* Bi2GeO5 [Cmc21]: r²SCAN+rVV10 K0 80 GPa
* Y2O2Te [I4/mmm], (103) surface: r2SCAN γ_surf 0.80 J m-2